First-principles data

Q: What does PET-OMat-S+D3(BJ) (machine-learned potential) give for Ag2BaHfS3Se (No. 1)?
A: The E_f is -1.15 eV/atom.

Task: estimate the PBEsol+D3 result for Ga2SiTe (I-42d) (-2% uniaxial strain along [001]).
Answer: energy relative to the unstrained structure 1.958 meV atom⁻¹ and uniaxial stress (tension positive) -1.195 GPa

Task: estimate the WC result for Al2As3Ga (No. 156).
Answer: calculated E_gap 1.07 eV

Q: What does GGA-PBEsol give for ScIn2N3 (P3m1) (+2% biaxial strain in the (0001) plane, other dimensions held)?
A: The energy relative to the unstrained structure is 11.96 meV atom⁻¹ and the mean in-plane stress σ∥ (positive = tensile) is 6.189 GPa.